First-principles data

Formula; Space group; Method; Volume [Å³/atom]
Co1 Ni9 Zn2; #123; r²SCAN; 10.9
Al1 Ru2 Sb1; #225; r²SCAN; 14.9
Ni1 Ru2 Sc4 Zn1; #166; r²SCAN; 16.5
F7 Mn2 Rb2 Tl1; #139; r²SCAN+U; 16.7
Ir2 La3 Rh1 Sn3; #189; r²SCAN; 23.0
Yb3Cu4Si4; Immm; r²SCAN; 16.5
Cd1 F6 Rb4; #167; r²SCAN; 20.0
RbYTe2O8; C2/c; r²SCAN; 13.3